Computed values

At the HSE06 level, Hf3NbMo2N6 in R3, No. 146 shows a N(E) within ~0.4 eV of EF of 0.213 states/eV per atom.
At the PBEsol level, ZrNbN2 in P63mc, No. 186 shows a N(E) within ~0.4 eV of EF of 0.367 states/eV per atom, an arithmetic mean of the Voigt and Reuss shear moduli of 157.9 GPa, a VRH Young's modulus of 400.8 GPa, a single-crystal elastic constant C11 of 467.1 GPa, a single-crystal elastic constant C12 of 160.5 GPa and a single-crystal elastic constant C13 of 209.1 GPa.
At the HSE06 level, a neutral hydrogen interstitial defect (H(i)) in Ba3ZrCr2O9 in P-3m1, No. 164 (30-atom host supercell) shows a N(E) within ~0.4 eV of EF of 0.084 states/eV per atom, a spin polarization near EF of 100 %, a M_tot per cell of 9 Bohr magnetons and a max. atomic spin moment ms of 2.234 Bohr magnetons.
According to HISS, a neutral tin-site vacancy (V(Sn)) (site 2 of 3) in Sn3Ge8C3 in Cm, No. 8 (42-atom host supercell) has a N(E) within ~0.4 eV of EF of 0.103 states/eV per atom.
According to optB86b-vdW, a substitutional indium impurity at the palladium site (In(Pd)) in SrPdAgGe2 in I-4m2, No. 119 (1/5 substitution) has a N(E) within ~0.4 eV of EF of 0.401 states/eV per atom.
At the WC level, neutral antisite aluminum on the silicon sublattice (Al(Si)) in Ti3Al3Si2C4 in P-3m1, No. 164 (48-atom host supercell) (remark: doubtful: the cells may differ in a second way, such as a distortion that only some of them made, so their differences needn't come from the stated change) shows a N(E) within ~0.4 eV of EF of 0.293 states/eV per atom.
According to MS2, HgPb3Te4 in Pm-3m, No. 221 (remark: doubtful) has a N(E) within ~0.4 eV of EF of 0.379 states/eV per atom.
According to HSE06, CrPd3Au2 in P2/m, No. 10 has a N(E) within ~0.4 eV of EF of 0.296 states/eV per atom and a max. atomic spin moment ms of 3.648 Bohr magnetons.
According to HISS, Hf4ZnN2 in P21/m, No. 11 has a N(E) within ~0.4 eV of EF of 0.233 states/eV per atom.
At the SOGGA level, Sc4Hf3TaN8 in R-3m, No. 166 shows a N(E) within ~0.4 eV of EF of 0.257 states/eV per atom.
According to BLYP, a neutral germanium-site vacancy (V(Ge)) in In2SnGeTe4 in P2/m, No. 10 (32-atom host supercell) has a N(E) within ~0.4 eV of EF of 0.407 states/eV per atom.
According to HISS, a neutral tantalum-site vacancy (V(Ta)) (site 2 of 2) in HfTa2NbN4 in P3m1, No. 156 (32-atom host supercell) has a N(E) within ~0.4 eV of EF of 0.194 states/eV per atom.